Simulation summary

Calculations on an O atom (bonded to 1 Ga and 2 Zn; 2.37 Å from the defect) at interstitial H (charge +1; as a hydroxyl; nearest metals In at 2.6 Å, In at 2.7 Å, Zn at 2.8 Å, Zn at 3.0 Å and In at 3.1 Å) in InGaZnO4 in a low-density amorphous state at 5.53 g/cm³ with LAK on r2SCAN geometries (remark: such values missed their lab check; a learned potential made the glass) yield an electric quadrupole coupling constant C_Q of the O-17 nucleus of 4.75 MHz.